Simulation summary

PET-MAD-S 1.6 (machine-learned potential) gives trigonal ordered Mg₀.₅Zn₀.₅O (P3m1, No. 156) (uniaxially strained by -1.5% along [0001]) an energy relative to the unstrained structure of 0.775 meV/atom and a uniaxial stress σ (positive in tension) of -1.382 GPa.